First-principles data

* intermetallic Sc5Mg2Ag2Zn (P4/mbm): r2SCAN average QTAIM atomic volume of Sc 15.1 Å³, average QTAIM atomic volume of Mg 18.1 Å³, average QTAIM atomic volume of Ag 37.3 Å³, average QTAIM atomic volume of Zn 34.9 Å³
* intermetallic HfPd6Cu2 (C2/m): r2SCAN average QTAIM atomic volume of Hf 12.2 Å³, average QTAIM atomic volume of Pd 16.1 Å³, average QTAIM atomic volume of Cu 12.0 Å³
* NiCs4P2S8 (P-1): r2SCAN+rVV10 average QTAIM atomic volume of Cs 37.9 Å³, average QTAIM atomic volume of Ni 13.8 Å³, average QTAIM atomic volume of P 10.2 Å³, average QTAIM atomic volume of S 32.3 Å³
* intermetallic RhPt (P4/mmm): r2SCAN average QTAIM atomic volume of Rh 13.5 Å³, average QTAIM atomic volume of Pt 15.5 Å³
* Ba2CuHgO4 (P4/mmm): r2SCAN+U average QTAIM atomic volume of Ba 24.1 Å³, average QTAIM atomic volume of Cu 10.1 Å³, average QTAIM atomic volume of Hg 32.1 Å³, average QTAIM atomic volume of O 13.9 Å³
* palladium aluminum antimonide Pd5AlSb (P4/mmm): r2SCAN average QTAIM atomic volume of Pd 17.7 Å³, average QTAIM atomic volume of Al 7.4 Å³, average QTAIM atomic volume of Sb 18.9 Å³
* sulphotsumoite (Bi3Te2S): r2SCAN+rVV10 average QTAIM atomic volume of Bi 29.3 Å³, average QTAIM atomic volume of Te 38.0 Å³, average QTAIM atomic volume of S 30.2 Å³
* Ba6Po5Se (C2/m): r2SCAN+rVV10 average QTAIM atomic volume of Ba 30.3 Å³, average QTAIM atomic volume of Po 59.6 Å³, average QTAIM atomic volume of Se 48.0 Å³
* barium strontium tantalum oxide Ba5Sr2Ta3O15 (I4): r2SCAN average QTAIM atomic volume of Ba 23.1 Å³, average QTAIM atomic volume of Sr 15.7 Å³, average QTAIM atomic volume of Ta 9.2 Å³, average QTAIM atomic volume of O 14.4 Å³
* intermetallic Ba2AuZn3Al4 (P-4m2): r2SCAN average QTAIM atomic volume of Ba 26.3 Å³, average QTAIM atomic volume of Au 31.7 Å³, average QTAIM atomic volume of Zn 24.0 Å³, average QTAIM atomic volume of Al 17.5 Å³
* sodium iron molybdenum oxide Na9FeMo6O24 (R-3): r2SCAN+U average QTAIM atomic volume of Na 8.8 Å³, average QTAIM atomic volume of Fe 7.5 Å³, average QTAIM atomic volume of Mo 11.0 Å³, average QTAIM atomic volume of O 17.9 Å³
* bismuth manganese sulfide Bi2MnS4 (Fd-3m): r2SCAN+rVV10 average QTAIM atomic volume of Bi 21.4 Å³, average QTAIM atomic volume of Mn 14.9 Å³, average QTAIM atomic volume of S 29.8 Å³
* intermetallic Co3Pt5 (Cmmm): r2SCAN average QTAIM atomic volume of Co 10.0 Å³, average QTAIM atomic volume of Pt 16.4 Å³
* strontium nickel copper germanide Sr2Ni3CuGe2 (P3m1): r2SCAN average QTAIM atomic volume of Sr 20.4 Å³, average QTAIM atomic volume of Ni 17.2 Å³, average QTAIM atomic volume of Cu 17.3 Å³, average QTAIM atomic volume of Ge 22.4 Å³
* CaAg7Zn5 (Imm2): r2SCAN average QTAIM atomic volume of Ca 14.0 Å³, average QTAIM atomic volume of Ag 19.4 Å³, average QTAIM atomic volume of Zn 14.4 Å³
* Tl3YNp2Se6 (C2/m): r2SCAN+rVV10 average QTAIM atomic volume of Tl 31.1 Å³, average QTAIM atomic volume of Y 15.5 Å³, average QTAIM atomic volume of Np 22.2 Å³, average QTAIM atomic volume of Se 33.6 Å³
* Ca2Co (I4/mmm): r2SCAN average QTAIM atomic volume of Ca 20.0 Å³, average QTAIM atomic volume of Co 44.1 Å³
* cesium potassium iron hydride CsK2FeH6 (I4/mmm): r2SCAN average QTAIM atomic volume of Cs 35.3 Å³, average QTAIM atomic volume of K 21.1 Å³, average QTAIM atomic volume of Fe 12.8 Å³, average QTAIM atomic volume of H 10.3 Å³
* Cs6Ho21Te34Cl (C2/m): r2SCAN+rVV10 average QTAIM atomic volume of Cs 42.5 Å³, average QTAIM atomic volume of Ho 17.1 Å³, average QTAIM atomic volume of Te 46.4 Å³, average QTAIM atomic volume of Cl 43.2 Å³
* intermetallic Sc4Ru5In (P4/mmm): r2SCAN average QTAIM atomic volume of Sc 10.0 Å³, average QTAIM atomic volume of Ru 21.6 Å³, average QTAIM atomic volume of In 15.4 Å³
* RbKMg2H6 (P4/mmm): r2SCAN average QTAIM atomic volume of Rb 23.5 Å³, average QTAIM atomic volume of K 19.0 Å³, average QTAIM atomic volume of Mg 6.2 Å³, average QTAIM atomic volume of H 12.9 Å³
* radium lead sulfide RaPb5S6 (C2/m): r2SCAN+rVV10 average QTAIM atomic volume of Ra 29.6 Å³, average QTAIM atomic volume of Pb 25.2 Å³, average QTAIM atomic volume of S 29.6 Å³
* calcium rhodium antimonide Ca5Rh2Sb (I4/mcm): r2SCAN average QTAIM atomic volume of Ca 16.5 Å³, average QTAIM atomic volume of Rh 37.8 Å³, average QTAIM atomic volume of Sb 57.5 Å³
* HgCsAsO4 (P-1): r2SCAN average QTAIM atomic volume of Cs 37.0 Å³, average QTAIM atomic volume of Hg 21.7 Å³, average QTAIM atomic volume of As 7.9 Å³, average QTAIM atomic volume of O 17.0 Å³
* intermetallic Fe2Pd8Cu (C2/m): r2SCAN average QTAIM atomic volume of Fe 10.5 Å³, average QTAIM atomic volume of Pd 15.6 Å³, average QTAIM atomic volume of Cu 11.6 Å³
* cesium rubidium thallium iodide Cs3RbTl2I6 (C2/m): r2SCAN+rVV10 average QTAIM atomic volume of Cs 41.8 Å³, average QTAIM atomic volume of Rb 30.4 Å³, average QTAIM atomic volume of Tl 35.5 Å³, average QTAIM atomic volume of I 59.5 Å³
* C10H4F2O2S (Pnma): r2SCAN+rVV10 average QTAIM atomic volume of C 9.5 Å³, average QTAIM atomic volume of H 6.1 Å³, average QTAIM atomic volume of O 14.2 Å³, average QTAIM atomic volume of S 24.5 Å³, average QTAIM atomic volume of F 16.1 Å³
* FeCo3Ga2 (P4/mmm): r2SCAN average QTAIM atomic volume of Fe 10.6 Å³, average QTAIM atomic volume of Co 11.9 Å³, average QTAIM atomic volume of Ga 11.7 Å³
* silver scandium zirconium selenide Ag3Sc3ZrSe8 (R-3m): r2SCAN average QTAIM atomic volume of Ag 19.6 Å³, average QTAIM atomic volume of Sc 10.8 Å³, average QTAIM atomic volume of Zr 13.4 Å³, average QTAIM atomic volume of Se 30.5 Å³
* potassium gold hydride K2AuH (Cmcm): r2SCAN+rVV10 average QTAIM atomic volume of K 23.9 Å³, average QTAIM atomic volume of Au 38.6 Å³, average QTAIM atomic volume of H 25.6 Å³
* Cr2Hf2Si2C (C2/m): r2SCAN average QTAIM atomic volume of Hf 13.4 Å³, average QTAIM atomic volume of Cr 11.1 Å³, average QTAIM atomic volume of Si 18.3 Å³, average QTAIM atomic volume of C 12.5 Å³
* intermetallic YMgPt4Ga2 (R-3m): r2SCAN average QTAIM atomic volume of Y 14.8 Å³, average QTAIM atomic volume of Mg 4.7 Å³, average QTAIM atomic volume of Pt 22.9 Å³, average QTAIM atomic volume of Ga 12.5 Å³